[r2SCAN-D4//ωB97X-D3(BJ)] dissociative electron attachment to gas-phase TiClI yielding Cl⁻ and TiI (remark: not checked against measurements): thermochemical threshold energy at 0 K = 1.40 eV
[PBE0-D3(BJ)//ωB97X-D3(BJ)] gas-phase ion-pair formation e⁻ + Al2Me6 → AlMe3⁺ + AlMe3⁻ + e⁻ (remark: not checked against measurements): thermochemical threshold energy at 0 K = 9.70 eV
[PBE0-D3(BJ)//ωB97X-D3(BJ)] ionizing electron–BCl(PH3) collision in the gas phase that yields the BCl cation, a neutral PH3 fragment and 2 free electrons (remark: not checked against measurements; a ground state's spin is unsure; the neutral has a lower form): thermochemical threshold energy at 0 K = 9.81 eV
[PBE0-D3(BJ)//ωB97X-D3(BJ)] gas-phase dissociative ionization e⁻ + Me2C=CH2 → CH3CCH2⁺ + CH3 + 2 e⁻, parent molecule: isobutene: thermochemical threshold energy at 0 K = 11.62 eV
[PBE0-D3(BJ)//ωB97X-D3(BJ)] gas-phase ion-pair formation e⁻ + BCl2(OiPr) → BCl2⁻ + OiPr⁺ (rearranged) + e⁻ (remark: not checked against measurements): thermochemical threshold energy at 0 K = 10.16 eV
[r2SCAN-D4//ωB97X-D3(BJ)] gas-phase dissociative electron attachment e⁻ + SiEt(NMe2) → SiEt + NMe2⁻ (remark: not checked against measurements): thermochemical threshold energy at 0 K = 3.36 eV
[ωB97M-V//ωB97X-D3(BJ)] gas-phase dissociative ionization e⁻ + Ga(vinyl) → Ga + C2H3⁺ + 2 e⁻ (remark: not checked against measurements): thermochemical threshold energy at 0 K = 11.48 eV
[r2SCAN-D4//ωB97X-D3(BJ)] dissociative electron attachment to gas-phase Be(OH)2 forming OH⁻ and Be(OH) (remark: not checked against measurements): thermochemical threshold energy at 0 K = 4.03 eV